PBEsol+U run on TiSiO4 (space group #186) finished: theoretical smallest direct gap = 4.128 eV
SOGGA run on SnMgK2Te4 (space group #121) finished: bulk modulus = 20 GPa
vdW-DF run on IrMg3Ca2 (space group #194), Zr-on-Ca substitution (Zr_Ca), 1 in 12 finished: density of states within about 0.4 eV of the Fermi level = 0.608 states/eV per atom
DFT (r2SCAN) run on CrK3O8 (space group #121), neutral K-site vacancy (V_K) (8-fold site), 24-atom cell finished: mean outward shift of the defect site's first shell of neighbours = 0.040 Å, largest shift of a host atom = 0.182 Å
DFT (LDA) run on (100)-oriented BiZnTi surface (space group #139), 12.5 Å film finished: work function = 3.77 eV
optB88-vdW run on RuPtO4 (space group P21/c), neutral B interstitial, 24-atom cell finished: density of states within about 0.4 eV of the Fermi level = 0.408 states/eV per atom
r²SCAN+D3(BJ)-ATM run on (100)-oriented Al2Ga3InAs6 surface (space group #5), 6.1 Å film (remark: doubtful: it includes the strain energy of another functional's geometry) finished: surface energy = 0.92 J/m2
hybrid DFT (HSE06) run on BiZr (space group #198), neutral Bi-site vacancy (V_Bi), 32-atom cell, Zr-rich (remark: doubtful: it includes the strain energy of another functional's geometry) finished: formation energy = 1.95 eV